DFT results

Mg3TiO2N2 (Fmm2) by r2SCAN+rVV10 -> net moment 0.00 μB per atom
Li5Ca4MgAs5 (R3m) by r2SCAN+rVV10 -> net moment 0.00 μB per atom
Lu3YB4 (P-6m2) by r2SCAN (remark: the magnetic order is undecided) -> net moment 0.08 μB per atom
AgNbCl6 (P312) by r2SCAN+rVV10 -> net moment 0.00 μB per atom
caesium hexafluorozirconate (Cs2ZrF6) (P-3m1) by r2SCAN -> net moment 0.00 μB per atom
LuBiTe (P4/nmm) by r2SCAN+rVV10 -> net moment 0.00 μB per atom
TiCH (F-43m) by r2SCAN -> net moment 0.00 μB per atom
CsAgCl2 (Cmcm) by r2SCAN -> net moment 0.00 μB per atom